We ran HSE06-D3(BJ)//r²SCAN+rVV10 on the reaction OH* + AcOH → OAc* + H2O (AcOH = acetic acid) on a-SiO2 with an OH site density of 4.1 sites/nm² (A = 1.45 nm² per cell) (remark: r2SCAN+rVV10 missed its lab check on barriers; one patch of a glass that a learned potential made; the slab has a lower form) and found that its energy barrier with respect to the adsorbed state is 1.16 eV and its transition-state level, with the zero of energy at the separated reactants is 0.04 eV.
When the reaction H2O → OH* + H* (dissociative adsorption) on clean Ru(0001) (A = 1.01 nm² per surface cell) is calculated with r²SCAN+rVV10 (remark: this method missed its lab check on barriers), the activation energy with respect to the adsorbed reactant is 0.88 eV, the ΔE‡ measured from the infinitely separated reactants is 0.14 eV and the backward reaction barrier is 1.26 eV.